- MgCd3S4 (Pmn21): hybrid DFT (HSE06) calculated band gap 2.74 eV
- ordered K0.5Li0.5PS3 (P1): hybrid DFT (HSE06) calculated band gap 3.57 eV
- BaF2 (P4/nmm): hybrid DFT (HSE06) calculated band gap 8.42 eV; vs experiment: BaF2 (cubic fluorite, Fm-3m): band gap 11.0 eV
- RuScSr2O6 (I4/m): hybrid DFT (HSE06) calculated band gap 2.08 eV
- KAgF2 (Fd-3m): hybrid DFT (HSE06) calculated band gap 3.72 eV
- ordered Ta0.25Nb0.75B (Pmm2): DFT-PBE calculated band gap 0.00 eV
- ordered Hg0.5Cd0.5O (C2/m): DFT (r2SCAN) calculated band gap 0.95 eV
- ZrU5C3 (P3m1): DFT (r2SCAN) calculated band gap 0.00 eV
- Na3TeO3F3 (R3): hybrid DFT (HSE06) calculated band gap 4.60 eV
- K3VO4 (P21/m): hybrid DFT (HSE06) calculated band gap 5.60 eV
- Sr2CoGe2O7 (P-421m): DFT (r2SCAN) calculated band gap 1.50 eV
- CuK4CsO3 (P4/mmm): DFT-PBE calculated band gap 1.33 eV
- Cs5SbS4 (P1): r2SCAN+rVV10 calculated band gap 1.88 eV
- BiSeI (Pnma): r2SCAN+rVV10 calculated band gap 1.81 eV; vs experiment: optical gap 1.28 eV (optical absorption)
- ordered PbGe0.5Si0.5O3 (P2_1/m): hybrid DFT (HSE06) calculated band gap 4.33 eV
- AlSrLiAs2 (I-4m2): hybrid DFT (HSE06) calculated band gap 1.09 eV